Ta on Hf's site next to Zr on Hf's site in monoclinic HfO2 [P21/c] (charge 0, spin 1/2, about C1 symmetry, nucleus: Ta with 7 O at 2.01 to 2.23 Å, part of the defect and with the most spin) was studied in r²SCAN on HSE06 geometries (remark: transition-metal guests' couplings missed their lab check; the orbital term is left out, and may be large; the isotropic part lacks core polarization; in a test radical the isotropic part was over 25% off the all-electron value), where its ¹⁸¹Ta anisotropic hyperfine parameter b (A∥ = a + 2b) equals 69.4 MHz.